DFT results

## In2Ga5AlP8 in P3m1
DFT (PBEsol) results
formation energy per atom: -0.34 eV per atom

## PbSn4S2Te3 in I4mm
DFT (r2SCAN) results
remark: doubtful: the gap is so narrow that the bands may be inverted
directionally averaged hole effective mass (harmonic mean): 0.180 mₑ

## ordered W₀.₇₅Mo₀.₂₅Se₁.₅Te₀.₅ in P3m1, (0001)-plane biaxial strain: +0.75%
GLLB-SC results
calculated smallest valence-to-conduction band gap at the same k-point: 1.296 eV

## SrNbO₃ in Cmcm
DFT (PBEsol) results
formation energy per atom: -2.85 eV per atom

## GeTi2O6 in C2
DFT (PBE) results
G_Hill: 14.72 GPa
VRH Young's modulus: 29.82 GPa
ν_H: 0.013
longitudinal sound velocity v_l (polycrystalline): 3.336 km/s
polycrystalline transverse sound velocity: 2.344 km/s

## ordered Mg₀.₅Cd₀.₅Te in P3m1
DFT (PBEsol) results
lowest zone-center optical phonon frequency (negative if imaginary): 31.51 cm⁻¹

## ordered Sr₀.₅Ca₀.₅ReBi₂ in P4mm, using the SrCaMn₂Bi₄ cell parameters
DFT (PBE) results
remark: doubtful
density of states N(E) averaged over approximately E_F ± 0.2 eV: 0.837 states/eV per atom

## L12 PdFe₃ in Pm-3m
DFT (PBE) results
remark: doubtful
Fermi-surface average of v_F: 2.792 10⁵ m/s

## TiAlN₂ in R3m
DFT (PBE) results
crystal density: 3.722 g cm⁻³
average nearest-neighbour interatomic distance: 1.935 Å
length of lattice vector a: 3.168 Å
c lattice constant: 15.84 Å
mean distance d_avg of the 4 nearest atoms from the Ti site: 1.991 Å

## Ti3VO8 in P-4m2, at 2.5 GPa
DFT (PBE) results
length of lattice vector a: 3.773 Å
c lattice constant: 9.521 Å
crystal density: 3.951 g cm⁻³
average nearest-neighbour interatomic distance: 1.927 Å
shortest bond length from V to its first coordination sphere: 1.915 Å
longest V bond length in the first coordination shell: 1.942 Å

## ZrCoNiSi₂ in I-4m2
DFT-LDA results
density of states N(E) averaged over approximately E_F ± 0.2 eV: 0.796 states/eV per atom
largest on-site spin moment: 0.000 Bohr magnetons

## GaSc2Al3N6 in Amm2
DFT (PBE) results
remark: doubtful: it includes the strain energy of another functional's geometry
formation energy per atom: -1.16 eV per atom

## SnGe₂Se₃ in C2/m, external pressure of 1.5 GPa
DFT (PBE) results
length of lattice vector a: 21.09 Å
length of lattice vector b: 4.059 Å
c lattice constant: 7.066 Å
crystal density: 5.831 g cm⁻³
average nearest-neighbour interatomic distance: 2.821 Å
shortest bond length from Ge to its first coordination sphere: 2.792 Å

## molybdenum phosphide in P6₃/mmc, uniaxial strain ε = -1.5% along [1-100]
DFT (r2SCAN) results
ΔE vs. the undeformed cell: 3.038 meV/atom
applied uniaxial stress (σ > 0 for tension): -4.507 GPa

## ordered AlP₀.₈Sb₀.₂ in I-4
DFT (PBEsol) results
formation energy per atom: -0.46 eV per atom

## ordered Mg₂Sn₀.₅Si₀.₅O₄ in P3m1
hybrid DFT (HSE06) results
calculated smallest valence-to-conduction band gap at the same k-point: 4.734 eV